GW (G0W0 from r2SCAN) gives tetragonal ZnP4 (space group P4_12_12, #92) a theoretical bandgap energy of 1.52 eV.
HSE06 gives orthorhombic NiGeS (space group Pca2_1, #29) a theoretical bandgap energy of 0.39 eV.
HSE06 predicts that monoclinic InNbO4 (space group C2/m, #12) has a theoretical bandgap energy of 5.06 eV.
r2SCAN+U gives orthorhombic Cs3MnO4 (space group Imm2, #44) a theoretical bandgap energy of 2.36 eV.
HSE06 predicts that Cs2Pd2NpTe4 (space group C2/m) has a theoretical bandgap energy of 0.00 eV.
r2SCAN gives monoclinic Y2HfTaN4 (space group P2/m, #10) a theoretical bandgap energy of 0.00 eV.
HSE06 predicts that CsCd4As3 (space group R-3m) has a theoretical bandgap energy of 0.08 eV.
HSE06 gives trigonal BiInWO6 (space group P-31c, #163) a theoretical bandgap energy of 2.47 eV.
HSE06 gives trigonal CaRuVO6 (space group P-31c, #163) a theoretical bandgap energy of 2.42 eV.
GW (G0W0 from r2SCAN) predicts that tetragonal ordered Mg0.5Hg0.5Te (space group P-4m2, #115) has a theoretical bandgap energy of 1.69 eV.
r2SCAN gives tetragonal Zr3Ni4Bi2Sb2 (space group I-42m, #121) a theoretical bandgap energy of 0.71 eV.
HSE06 gives La5FeRe3O16 (space group P-1) a theoretical bandgap energy of 1.45 eV.
r2SCAN+rVV10 gives Cu2ScTe3 (space group P21/m) a theoretical bandgap energy of 0.00 eV.
r2SCAN predicts that tetragonal VPd5Cu2 (space group I4/mmm, #139) has a theoretical bandgap energy of 0.00 eV.
r2SCAN+U+rVV10 gives trigonal Cs3Ag2MnBr9 (space group P-3m1, #164) a theoretical bandgap energy of 0.00 eV.
HSE06 predicts that monoclinic C4H2OS4 (space group P2_1/c, #14) has a theoretical bandgap energy of 3.34 eV.